Formula; Space group; System; Theory; Remark; Result
C12H4P2Se2; P-1; at 6 GPa; r²SCAN+D3(BJ); doubtful: the cell isn't fully relaxed; calculated band gap Eg 0.2 eV
PbGe₂Si₅; Pmm2; at 8 GPa; PET-OMat-S (machine-learned potential); -; V/N 21 A^3/atom
RhTa₄Si; I422; -; r2SCAN; -; min. optical phonon freq. at Γ (imag. as negative) 92.77 cm-1
Lu3RuGa2Zn3; P-62m; on the lattice of Sc3RuGa2Zn3; PET-OMat-S (machine-learned potential); -; "isotropic shear modulus μ (Hill approximation) 36.41 GPa; Hill-averaged Young's modulus 98.47 GPa; C11 141.0 GPa; C12 79.42 GPa; C13 104.6 GPa; C33 153.3 GPa"
InLiGeSe₄; I-4; -; GAM; -; calculated minimum direct band gap 1.521 eV
TlGeTe₃; P2₁/m; at 1.5 GPa; r2SCAN; -; calculated band gap Eg 0.0 eV
PtNiAl₃; P3m1; -; HSE06; -; V/N 15 A^3/atom
MnSrSO₆; P312; -; SCAN+rVV10; -; "direction-averaged hole mass mh (harmonic mean) 2.211 m₀; largest local magnetic moment (spin contribution) 2.679 Bohr magnetons"